Computed values

When the H-transfer step from adsorbed CH$_2$CCHC to the Rh(100) surface, CH$_2$CCHC* → CHCCHC* + H* is calculated with rev-vdW-DF2 (remark: this method missed its lab check), the forward activation barrier from the adsorbed reactant is 0.24 eV.
We ran optB88-vdW//rev-vdW-DF2 on Ir(CH$_2$CHCH$_2$)$_3$(ads) → Ir(CH$_2$CHCH$_2$)$_2$(CH$_2$CHCH)(ads) + H(ads) on Ir(111) at an O precoverage of 7.4 nm⁻² (A = 1.61 nm²) (remark: the same calculation in rev-vdW-DF2 missed its lab check on clean surfaces' barriers; the barrier may be too low, as DFT didn't follow the whole path) and found that its forward activation barrier from the adsorbed reactant is 0.99 eV.
When HCOOH(ads) → COOH(ads) + H(ads) on Ru(0001) at a F precoverage of 11.8 nm⁻² (A = 1.02 nm²) is calculated with rev-vdW-DF2 (remark: this method missed its lab check on clean surfaces' barriers), the forward activation barrier from the adsorbed reactant is 1.55 eV, the reverse activation barrier from the separately adsorbed products is 0.55 eV and the transition-state destabilization relative to the clean surface, both energies referenced to the gas (positive = less stable) is 0.82 eV.
When the reaction SiHI3* → SiI3* + H* on Mo/Si-terminated tetragonal MoSi2(110) is calculated with rev-vdW-DF2 (remark: this method missed its lab check; it probably has a faster way to split), the forward activation barrier from the adsorbed reactant is 0.55 eV and the transition-state energy relative to the gas-phase reactant is -2.53 eV.
We ran r2SCAN+rVV10//rev-vdW-DF2 on the reaction Al(C2H5)2(dmap)* → Al(C2H5)2* + dmap* on Al/Cu-terminated θ-CuAl2(101) (dmap: 1-dimethylamino-2-propoxide) (remark: the same calculation in rev-vdW-DF2 missed its lab check) and found that its forward activation barrier from the adsorbed reactant is 0.83 eV and its transition-state energy relative to the gas-phase reactant is -0.95 eV.
We ran optB88-vdW//rev-vdW-DF2 on the HfSi(210) surface reaction SiH$_2$OCH$_3$* → SiHOCH$_3$* + H* (Si-terminated slab, cell edges b < c < a) (remark: the same calculation in rev-vdW-DF2 missed its lab check) and found that its forward activation barrier from the adsorbed reactant is 0.31 eV.
We ran rev-vdW-DF2 on the reaction Ru(cyclo[CCHCHCHCHCH])* → Ru* + cyclo[CCHCHCHCHCH]* on Al/Ru-terminated RuAl(110) (remark: this method missed its lab check; an adsorbate's ring lies on the surface, and has nearly left its metal; the saddle has no imaginary mode on a rigid slab) and found that its forward activation barrier from the adsorbed reactant is 1.39 eV.
When surface decomposition of CH$_3$C(CH$_3$)NCHCH$_2$* to CH$_3$C(CH$_3$)NCHCH* + H* on the Al termination of Ni$_2$Al$_3$(10$\bar{1}$1) is calculated with optB88-vdW//rev-vdW-DF2 (remark: the same calculation in rev-vdW-DF2 missed its lab check), the forward activation barrier from the adsorbed reactant is 1.25 eV and the transition-state energy relative to the gas-phase reactant is -1.71 eV.
When the reaction AlH3* → AlH2* + H* on Pt(111) is calculated with r2SCAN+rVV10//rev-vdW-DF2 (remark: the same calculation in rev-vdW-DF2 missed its lab check), the forward activation barrier from the adsorbed reactant is 0.06 eV and the transition-state energy relative to the gas-phase reactant is -4.14 eV.
When the dissociation of Mo(NH$_3$)(PF$_3$)$_2$* into Mo(NH$_3$)(PF$_3$)* and PF$_3$* on Mo/N-terminated β-Mo$_2$N(001) is calculated with r2SCAN+rVV10//rev-vdW-DF2 (remark: the same calculation in rev-vdW-DF2 missed its lab check; the path may rise further; only an estimate, as no saddle converged; further bonds break past the saddle; the top lies below the separated reactants or products), the forward activation barrier from the adsorbed reactant is 0.01 eV.
When WO$_2$F$_2$* dissociation into WO$_2$F* and F* on the Si-terminated (112) surface of tetragonal WSi$_2$ with 4.8 preadsorbed O atoms per nm² (A = 1.24 nm²) is calculated with rev-vdW-DF2 (remark: this method missed its lab check on clean surfaces' barriers; the surface itself rearranges; the barrier may be too high, as the path starts above the reactants' lowest state; the saddle has no imaginary mode on a rigid slab), the forward activation barrier from the adsorbed reactant is 0.42 eV and the reverse activation barrier from the separately adsorbed products is 0.92 eV.
When the reaction CH2CNH* → CH2CN* + H* on Co/Si-terminated CoSi2(110) is calculated with rev-vdW-DF2 (remark: this method missed its lab check), the forward activation barrier from the adsorbed reactant is 1.26 eV and the transition-state energy relative to the gas-phase reactant is -1.16 eV.
When the reaction C6H6* → cyclo[CCHCHCHCHCH]* + H* on Si/Ti-terminated Ti5Si3(0001) is calculated with rev-vdW-DF2 (remark: this method missed its lab check; the program warned about an electronic state), the forward activation barrier from the adsorbed reactant is 0.98 eV and the transition-state energy relative to the gas-phase reactant is -0.96 eV.
When the dissociation of adsorbed HfH(NH)F into adsorbed HfH(NH) and F on the Hf/N-terminated HfN(100) surface is calculated with optB88-vdW//rev-vdW-DF2 (remark: the same calculation in rev-vdW-DF2 missed its lab check), the forward activation barrier from the adsorbed reactant is 1.22 eV.
When the reaction MoO2(acac)2* → MoO2(CH3C(O)CHC(CH2)O)(acac)* + H* on Mo(321) precovered with 5.4 CO per nm² (1.67 nm² cell, acac: acetylacetonate) is calculated with r2SCAN+rVV10//rev-vdW-DF2 (remark: the same calculation in rev-vdW-DF2 missed its lab check on clean surfaces' barriers; the surface itself rearranges; the layer rearranges into a higher form than its reference, and a lower one may exist), the forward activation barrier from the adsorbed reactant is 1.00 eV and the transition-state energy relative to the gas-phase reactant is -4.46 eV.
We ran optB88-vdW//rev-vdW-DF2 on the reaction CpH* → (Cp)* + H* on Al/Cu-terminated η2-CuAl(001) (axes b < c < a) (remark: the same calculation in rev-vdW-DF2 missed its lab check) and found that its forward activation barrier from the adsorbed reactant is 0.84 eV and its transition-state energy relative to the gas-phase reactant is -0.89 eV.